{"formula": "Ti6ON2", "sg": "Pnnm", "case": "(013) surface", "xc": "r2SCAN+rVV10", "surface energy [J/m²]": 2.74}
{"formula": "C40 CrSi2", "sg": "P6222", "case": "(11-21) surface, no spin", "xc": "LDA", "surface energy [J/m²]": 2.35}